Calculated properties

According to DFT (PBEsol), Fe substituting for Pt (site 2 of 4) in Zr2NbPt9 (P4/mmm) (1 in 18) (remark: doubtful: the average over energy may be far from the value at the Fermi level itself, and can even change the other way) has a density of states within about 0.4 eV of the Fermi level of 0.454 states/eV per atom.

At the hybrid DFT (HSE06) level, BaCa3Al8 (No. 160) shows a density of states within about 0.4 eV of the Fermi level of 0.431 states/eV per atom.

At the rev-vdW-DF2 level, Ti5Se4 (No. 87) shows a density of states within about 0.4 eV of the Fermi level of 0.787 states/eV per atom.

According to GAM, SnNbVS6 (P3m1) has a density of states within about 0.4 eV of the Fermi level of 0.447 states/eV per atom, a spin polarisation near the Fermi level of 52.30 % and a largest spin moment on one atom of 1.444 μB.

According to DFT (r2SCAN), Ba3SnN (No. 194) has a density of states within about 0.4 eV of the Fermi level of 0.819 states/eV per atom.

At the DFT (r2SCAN) level, V6MnRu (No. 38) shows a density of states within about 0.4 eV of the Fermi level of 0.862 states/eV per atom.

At the DFT-LDA level, Re(Cu) in Heusler TiCu2Al (x_Re = 25%) shows a density of states within about 0.4 eV of the Fermi level of 0.555 states/eV per atom.

At the DFT (r2SCAN) level, neutral Al(Cr) in CrFe2Al (No. 123) (32-atom simulation cell) (remark: doubtful: the cells may be in different spin or electronic states, so their differences needn't come from the stated change) shows a density of states within about 0.4 eV of the Fermi level of 0.638 states/eV per atom, a spin polarisation near the Fermi level of 51.75 %, a net spin moment of the cell of 6.041 μB and a largest spin moment on one atom of 0.982 μB.

At the rVV10 level, Cl(Se) (site 1 of 4) in Pt5Se8Te2 (No. 2) (1-in-16 replacement) shows a density of states within about 0.4 eV of the Fermi level of 0.371 states/eV per atom.

According to hybrid DFT (HSE06), neutral V(Ag) (next to 6 Ag, 3 In and 5 Mg) in Mg2Ag3In (No. 65) (36-atom simulation cell) has a density of states within about 0.4 eV of the Fermi level of 0.210 states/eV per atom.

According to r2SCAN+SOC, TaMo7Ga4C4 (No. 39) (distant pair) has a density of states within about 0.4 eV of the Fermi level of 0.547 states/eV per atom.

According to HISS, neutral Te(Sb) (site 1 of 2) in Ba8Sb5Te (No. 82) (28-atom simulation cell) (remark: doubtful: the average over energy may be far from the value at the Fermi level itself, and can even change the other way) has a density of states within about 0.4 eV of the Fermi level of 0.513 states/eV per atom.

At the DFT (PBEsol) level, Bi(Sn) in Sr5Pd2Sn (No. 69) (1-in-4 replacement) shows a density of states within about 0.4 eV of the Fermi level of 0.610 states/eV per atom.

According to LAK, Sr3Ca3Sn10 (No. 5) has a density of states within about 0.4 eV of the Fermi level of 0.362 states/eV per atom.

At the DFT (r2SCAN) level, neutral V(In) in YSc2InN (No. 123) (30-atom simulation cell) shows a density of states within about 0.4 eV of the Fermi level of 0.633 states/eV per atom.

At the r2SCAN+rVV10 level, Cr(Zr) in ZrNi2Si2 (No. 139) (1-in-5 replacement) shows a density of states within about 0.4 eV of the Fermi level of 0.558 states/eV per atom, a spin polarisation near the Fermi level of 3.25 %, a net spin moment of the cell of 2.398 μB and a largest spin moment on one atom of 3.505 μB.